compound & system & functional & remark & quadrupole interaction constant eQV_zz/h for zirconium-91 [MHz] \\
\hline
monoclinic zirconium oxide & Ca substitutional on Zr adjacent to an O monovacancy, charge -1, spin 1/2, on the O site with 3 Zr at a mean 2.09 Å, about C1 symmetry, nucleus: Zr with 6 O at 2.04 to 2.26 Å, with the most spin & r2SCAN on HSE06 geometries & not checked against measurements & -49.5 \\